* bare (110) face of tungsten, reaction MoCl5 → MoCl4* + Cl* at a full inhibitor layer of benzenethiol (bound by PhSH → C6H5* + S* + ½ H2; 2.0 per nm²), less one molecule per cell,, surface cell area 1.48 nm², p = 10 Pa: transition-state theory on rev-vdW-DF2//r²SCAN+rVV10 (remark: not checked against measurements; from a constrained structure, not a true saddle; with estimated vibrations) decadic logarithm of the reverse reaction rate constant, k in s⁻¹, at 400 °C 8.1, log10 of the probability of reaction per gas-surface collision at 400 °C 0.0